First-principles data

We ran harmonic transition-state theory on r2SCAN+rVV10//rev-vdW-DF2 on the reaction Mo((CH3)3CN)2(N(CH3)2)2* → Mo(CH3C(CH2)(CH3)N)((CH3)3CN)(N(CH3)2)2* + H* on Mo(111) (remark: the same calculation in rev-vdW-DF2 missed its lab check on barriers) and found that its log10 of the forward rate coefficient in s⁻¹ at 200 °C is 8.2, its log10 of the forward rate coefficient in s⁻¹ at 300 °C is 9.0, its log10 of the forward rate coefficient in s⁻¹ at 400 °C is 9.6, its log10 of the reverse rate constant in s⁻¹ at 300 °C, per site at unit coverages is 4.6 and its common logarithm of the reaction probability per molecule striking the surface from the gas at 300 °C is 0.0.